Simulation summary

At the HSEsol level, the (10-10) facet of La3Rh2CuIn3 (No. 189) (slab thickness = 6.5 Å) shows a vacuum work function of 2.73 eV.